Calculated properties

Crystal; Symmetry; Case; Functional; Formation energy E_f [eV]
orthorhombic Al5AuIrLa; No. 44; neutral antisite gold on the iridium sublattice, pure-element reservoirs, 32-atom supercell; PBEsol; 0.90
rhombohedral InZnIrBa; No. 160; neutral vacant barium site, pure-element reservoirs, 32-atom supercell; MACE-MPA-0 (machine-learned potential); 2.14
tetragonal RuHf2Ge2; No. 127; neutral vacant hafnium site, pure-element reservoirs, 30-atom supercell; PBEsol; 2.96
orthorhombic Al3InPAs3; No. 25; neutral antisite arsenic on the phosphorus sublattice, pure-element reservoirs, 32-atom supercell; r2SCAN; 0.15